Computed values

Formula  Space group  Method  Remark  ΔH_mix relative to SiGe (F4̄3m) and SnGe (F4̄3m) [meV atom⁻¹]
Sn₃SiGe₄  P4̄3m  LAK  doubtful: it includes the strain energy of another functional's geometry  43.67